DFT results

Crystal	Space group	Case	Functional	Cell volume per atom [Å^3/atom]
Rb2PbCd2Se4	C2/m, no. 12	pressure: 2 GPa	LDA	27.2